* pristine C54 TiSi2(001), Cl atom (in Cl3Mo; bonded to Mo, and to Ti of the surface; one of 2 alike) of reacted MoCl5 (split into Cl3Mo (on Si and Ti) and 2 × Cl (on Ti)), coverage 0.64 per nm²: PBEsol ΔSCF on r2SCAN+rVV10 geometries (remark: its lab check passed, but had no case like this; the thin slab distorts; the surface is metastable, as it has a lower form; may be in another magnetic state; other products may be lower) Cl 2p3/2 binding energy (referenced to the Fermi level, calibrated to one measured line) 198.85 eV
* adsorbate-free 4H-SiC(11-20) surface, Cl atom (bonded to Si of the surface) of reacted BCl3 (split into BCl2 (on C and Si) and Cl (on Si)), coverage 0.93 per nm²: HSE06 ΔSCF on r2SCAN+rVV10 geometries (remark: its lab check passed, but had no case like this; other products may be lower) Cl 2p3/2 core-level binding energy (CLBE, from the surface's pre-adsorption vacuum level, aligned to one measured peak) 204.15 eV
* non-crystalline InGaZnO4 carrying 6.9 OH per nm² of surface, Cl atom (in Cl2Si; bonded to Si; one of 2 alike) of the adsorbed product of the step O-H* + O-SiCl3* → (O)2SiCl2* + HCl (earlier: SiCl4 binds at O-H and loses Cl as HCl), coverage 0.86 per nm²: PBEsol ΔSCF on r2SCAN+rVV10 geometries (remark: its lab check passed, but had no case like this; one small patch, and a learned potential made the glass; the surface is metastable, as it has a lower form; the product may have lower forms) Cl 2p3/2 core-level binding energy (CLBE, from the surface's pre-adsorption vacuum level, aligned to one measured peak) 204.77 eV
* hydroxylated α-Al2O3(0001) surface with 15.3 bridging OH groups per nm², Cl atom (bonded to W; accepting an H bond from O) of intact adsorbed WOCl4, coverage 0.73 per nm²: PBEsol ΔSCF on r2SCAN+rVV10 geometries (remark: its lab check passed, but had no case like this; a bond of the surface opens) Cl 2p3/2 core-level binding energy (CLBE, from the surface's pre-adsorption vacuum level, aligned to one measured peak) 202.51 eV